compound, symmetry, system, method, remark, result
"initially bare Ge(100), with buckled dimers (p(2×2)), after adsorbing 12.5 Br per nm²", -, "reaction Br(g) → Br(surface), 1.28 nm² cell", r²SCAN+rVV10, "this method missed its lab check on metals; a rebuilt layer, which a real surface needn't reach", mean reaction energy (from zero up to this coverage) -2.66 eV
tetragonal (P42/nmc) Hf0.75Zr0.25O2 with La on 12.5% of the cation sites and compensating vacancies on 3.12% of the O sites, -, "stress-free, one quasi-random Hf21Zr7La4O62 cell", r²SCAN+rVV10, "not checked against measurements; the tetragonal cell is distorted, and is tetragonal only on average; nearer to cubic than to tetragonal", Hill bulk modulus 198 GPa; Hill shear modulus 78 GPa
bare TiN(100), -, "ordered monolayer of the thiol C6H6S (R-SH → RS* + ½ H2, R = phenyl), 3.2 molecules per nm², 2 per cell", optB88-vdW on rev-vdW-DF2 geometries, this kind of calculation missed its lab check; such changes were mostly too negative; noisy by about 0.05 eV, change in work function on coating 1.04 eV
AlB2-type HfB2, P6/mmm, -, r²SCAN+rVV10//rev-vdW-DF2, not checked against measurements, harmonic free energy of formation at 200 °C -1.083 eV/atom; harmonic free energy of formation at 300 °C -1.079 eV/atom; harmonic free energy of formation at 400 °C -1.076 eV/atom
tetragonal (P42/nmc) Hf0.5Zr0.5O2 with Er on 6.25% of the cation sites and compensating vacancies on 1.56% of the O sites, -, "clamped to the polar phase's (001) plane at -2% biaxial strain, in its own lowest orientation, one quasi-random Hf15Zr15Er2O63 cell", r2SCAN meta-GGA, not checked against measurements, mean optical permittivity 4.87
amorphous HfO₂ on an amorphous Al₂O₃ substrate, -, O atom (bonded to 3 Hf at 2.05 to 2.14 Å; 5.8 Å into the amorphous HfO2 from the interface) in a stack, r²SCAN ΔSCF on HSE06 geometries, atoms' shifts narrowly missed their lab check; one small model of the interface, core-level O 1s binding-energy shift (relative to the mean line inside the amorphous HfO2) -0.38 eV
reaction Al(CH3CH(CH2)CH3)2* + ScCp2Cl* → Al(CH3CH(CH2)CH3)2Cl* + ScCp2* on Al/Sc-terminated Al3Sc(111), -, -, rev-vdW-DF2, this method puts whole depositions too far uphill, reaction energy (each species adsorbed separately) 0.07 eV
4H-SiC, -, "N–O complex (N_C–Oᵢ), 4H polytype, charge 0, spin 1/2, on the quasi-cubic site of C, about Cs symmetry, nucleus: Si with 1 N at 1.81 Å and 3 C at 1.87 Å, 2.73 Å from the atom with the most spin", PBEsol on HSE06 geometries, this charge is never the stable one, net spin on the atom (in its Voronoi cell) 0.054 electrons
Ga₂O₃ in the amorphous state, -, "O atom (neighbours Ga at 1.85 Å (which has 4 O), Ga at 1.94 Å (4 O), Ga at 1.98 Å (5 O); 3.49 Å from the defect) at an O vacancy (charge +1; the missing O was bonded to 3 Ga; nearest metals Ga at 1.9 Å, Ga at 2.3 Å, Ga at 2.9 Å, Ga at 3.2 Å and Ga at 3.5 Å)", r2SCAN meta-GGA, not checked against measurements; a learned potential made the glass; this form is never the stable one in HSE06, isotropic ¹⁷O hyperfine coupling -49.2 MHz; principal ¹⁷O hyperfine value (smallest in size) -39.7 MHz; principal ¹⁷O hyperfine value (middle in size) -39.9 MHz; principal ¹⁷O hyperfine value (largest in size) -67.9 MHz
ruthenium cluster (n = 5) on a bare TaC(100) substrate, -, "lowest-lying isomer found, unreacted with the support", RPBE, the same calculation in r2SCAN+rVV10 missed its lab check, binding energy per atom against isolated adatoms (positive if bound) 0.70 eV; energy to detach one atom as an isolated adatom 1.11 eV; energy per atom relative to the bulk metal 1.05 eV; binding energy per atom against free atoms (positive if bound) 4.92 eV; energy to split into adsorbed clusters of 3 and 2 atoms 1.00 eV
a-In–Ga–Zn–O with cation ratio In:Ga:Zn = 1:1:4, -, "O atom (bonded to 1 Ga and 3 Zn; 3.52 Å from the defect) at interstitial H (charge +1; as a hydroxyl; nearest metals Zn at 2.5 Å, Zn at 2.5 Å, In at 2.6 Å, Zn at 2.7 Å and In at 2.7 Å)", r2SCAN meta-GGA, such values missed their lab check; a learned potential made the glass; includes a lasting rearrangement of the glass, quadrupole coupling C_Q of ¹⁷O -3.88 MHz; field-gradient asymmetry η 0.85
polar orthorhombic (Pca21) HfO2 with Ce on 6.25% of the cation sites, -, "(001) film at -2% biaxial strain, one quasi-random Hf30Ce2O64 cell, uniform polarization reversal with oxygen crossing the cation planes, through Pbcm", r2SCAN meta-GGA, not checked against measurements, "switching barrier 151.8 meV per formula unit; energy of the reversed state relative to the start, with the dopants left in place -0.1 meV per formula unit; spontaneous polarization (half the charge switched along c) 69.4 μC/cm²"
amorphous InGaZnO4 of low density (5.24 g/cm³), -, "O atom (bonded to 1 In and 2 Ga; 3.58 Å from the defect) at an O vacancy (charge 0; the missing O was bonded to 2 Ga and 1 Zn; nearest metals Ga at 1.7 Å, Ga at 1.8 Å, Zn at 1.9 Å, Zn at 2.9 Å and Zn at 3.6 Å)", HSE06 on r²SCAN geometries, such values missed their lab check; a learned potential made the glass, quadrupole coupling C_Q of ¹⁷O 6.51 MHz
Al(PH₃)⁻(g) → Al⁻(g) + PH₃(g), -, -, ωB97M-V//ωB97X-D3(BJ), not checked against measurements, dissociation energy at 0 K 0.24 eV
diamond cubic Si, -, "C–vacancy pair (CSi–VSi), net magnetization 1 μB (q = -1), 0 μB (q = -2)", HISS, "the spin is unsure; other motions may carry the capture; the carrier moves to other atoms on the way, and a lower barrier may exist; such barriers missed their lab check, and real ones can be far lower", Marcus capture barrier (hole capture at charge -2) 0.81 eV
the reaction HCOOH* + Cl* → HCOO* + HCl* on Ru(0001), -, -, RPBE//rev-vdW-DF2, not checked against measurements, reaction energy (each species adsorbed separately) 0.93 eV